A freestanding sheet of gamma-GaSe [R3m] (1L) was studied in r2SCAN+D3(BJ), where its m_e* equals 0.17 m₀.

A freestanding sheet of SnSSe was studied in DFT (LDA), where its m_e* equals 0.30 m₀.

Within PBE+D3, SnMg2SiN4 [I-4] is found to have a m_e* of 0.25 m₀.

Al3As2Sb [Imm2] was studied in DFT (PBEsol), where its m_e* equals 0.32 m₀.

Hf4ZnCa2SnO12 [Immm] was studied in DFT (PBE), where its m_e* equals 0.73 m₀.

Within DFT (PBE), TiZrZn2O6 [C2/m] is found to have a m_e* of 1.24 m₀.

Within DFT (r2SCAN), In5P4As [R3m] is found to have a m_e* of 0.06 m₀.

Within DFT (PBE), Sn2CdZnO6 [R3] is found to have a m_e* of 0.17 m₀.

ScGe2SbS5 [P3m1] was studied in rev-vdW-DF2 (remark: doubtful), where its m_e* equals 0.77 m₀.

SnTi2O6 [C222] was studied in WC, where its m_e* equals 3.04 m₀.

Na4Se5S [Cm] was studied in DFT (r2SCAN) (remark: doubtful), where its m_e* equals 0.43 m₀.

Within r2SCAN+D3(BJ), GaAlTe2 [P3m1] is found to have a m_e* of 0.37 m₀.

Within PBE+D3(BJ), trigonal Se is found to have a m_e* of 0.09 m₀.

Within DFT (PBEsol), Ta2Fe2BiSb [P-4m2] is found to have a m_e* of 0.36 m₀.

In2B3AlAs6 [Cm] was studied in DFT (r2SCAN) (remark: doubtful), where its m_e* equals 0.31 m₀.

Within DFT (PBEsol), Cu3In2AlO6 [C2/m] is found to have a m_e* of 0.50 m₀.